Formula & Space group & System & Functional & Remark & Result \\
\hline
hexagonal perovskite Ba5Nb4O15 (01-13) & - & - & DFT-r2SCAN & - & adsorption energy of whole H2 in r2SCAN -0.13 eV \\
thulium manganite & Pnma & - & r²SCAN+U & - & density 8.20 g/cm³; energy above competing phases 30 meV/atom \\
ScNi4P3 & Amm2 & (001) surface & the study of adsorption in HSE06+D4 (starting from r²SCAN's structures) & - & adsorption energy of H by HSE06+D4 -0.71 eV; adsorption energy of CO by HSE06+D4 -1.50 eV; adsorption energy of H less that of CO by HSE06+D4 0.79 eV \\
In11TiW12O48 & Cmmm & - & r²SCAN+U & the magnetic order is undecided & net moment 0.2 μB per atom \\